First-principles data

When Bi$_{3}$SbS$_{2}$TeSe$_{3}$ (Cm, #8) is calculated with HSE06+D3(BJ) (remark: doubtful: it includes the strain energy of another functional's geometry), the energy relative to the composition-weighted average of Bi$_{3}$SbS$_{2}$Te$_{4}$ and Bi$_{3}$SbS$_{2}$Se$_{4}$ in their Cm forms is -10.56 meV/atom.
When Bi3SbS2Te2Se2 (Cm) is calculated with rev-vdW-DF2, the energy relative to the composition-weighted average of Bi$_{3}$SbS$_{2}$Te$_{4}$ and Bi$_{3}$SbS$_{2}$Se$_{4}$ in their Cm forms is -10.94 meV/atom.